First-principles data

Q: What does r2SCAN+rVV10 give for TlAlSi2P4 (P-42m)?
A: The total magnetic moment per atom is 0.00 μ_B/atom.

Q: What does DFT-r2SCAN give for Mo₂Zr₃Si₃ (P6₃/mcm, #193)?
A: The total magnetic moment per atom is 0.00 μ_B/atom.

Task: estimate the DFT-r2SCAN result for Bi₃Pb₅Te₁₀ (P3̄m1, #164).
Answer: total magnetic moment per atom 0.00 μ_B/atom

Task: estimate the r2SCAN+rVV10 result for Ba3In2N2 (Cmcm).
Answer: total magnetic moment per atom 0.00 μ_B/atom

Q: What does DFT-r2SCAN give for Ba₆Sb₄O₉ (P3m1, #156)?
A: The total magnetic moment per atom is 0.00 μ_B/atom.

Q: What does DFT-r2SCAN give for ThNiN₂ (P4/mmm, #123)?
A: The total magnetic moment per atom is 0.00 μ_B/atom.

Task: estimate the r2SCAN+rVV10 result for InGa(BO3)2 (P312).
Answer: total magnetic moment per atom 0.00 μ_B/atom

Q: What does DFT-r2SCAN give for Ti₂ZrB₆ (P6/mmm, #191)?
A: The total magnetic moment per atom is 0.00 μ_B/atom.

Q: What does DFT-r2SCAN give for ZrHg3 (Pm-3m)?
A: The total magnetic moment per atom is 0.00 μ_B/atom.

Q: What does DFT-PBE give for PtCaGe (Pnma, #62)?
A: The total magnetic moment per atom is 0.00 μ_B/atom.

Task: estimate the DFT-r2SCAN result for Ga₂Ta₂Ti₃C₄ (R3̄m, #166).
Answer: total magnetic moment per atom 0.00 μ_B/atom

Q: What does r2SCAN+rVV10 give for BeCuBr₃ (P4₂/mnm, #136)?
A: The total magnetic moment per atom is 0.00 μ_B/atom.

Q: What does DFT-r2SCAN give for Pt₆ThB₂ (C2/m, #12)?
A: The total magnetic moment per atom is 0.00 μ_B/atom.

Task: estimate the r2SCAN+rVV10 result for Cd2(PO4)(OH) (Cc).
Answer: total magnetic moment per atom 0.00 μ_B/atom

Q: What does DFT-r2SCAN give for Cu₆La₂Sr (P6/mmm, #191)?
A: The total magnetic moment per atom is 0.00 μ_B/atom.

Q: What does r2SCAN+rVV10 give for BaCdO2 (Pnma)?
A: The total magnetic moment per atom is 0.00 μ_B/atom.

Q: What does DFT-r2SCAN give for CsCl-type BiTh?
A: The total magnetic moment per atom is 0.39 μ_B/atom.

Task: estimate the DFT-r2SCAN result for Y3ScO6 (Ia-3).
Answer: total magnetic moment per atom 0.00 μ_B/atom

Task: estimate the DFT-r2SCAN result for Cd₆PdRb₂ (C2/m, #12).
Answer: total magnetic moment per atom 0.00 μ_B/atom

Q: What does DFT-r2SCAN give for K₃Nb₃O₁₂B₂ (P31m, #157)?
A: The total magnetic moment per atom is 0.00 μ_B/atom.

Task: estimate the DFT-r2SCAN result for UFe2Ge2 (I4/mmm).
Answer: total magnetic moment per atom 0.50 μ_B/atom

Task: estimate the r2SCAN+rVV10 result for CuLaS₂ (P2₁/c, #14).
Answer: total magnetic moment per atom 0.00 μ_B/atom

Task: estimate the DFT-r2SCAN result for RhK₃F₆ (P2₁/c, #14).
Answer: total magnetic moment per atom 0.00 μ_B/atom

Q: What does DFT-r2SCAN give for PtK₂S₂ (Immm, #71)?
A: The total magnetic moment per atom is 0.00 μ_B/atom.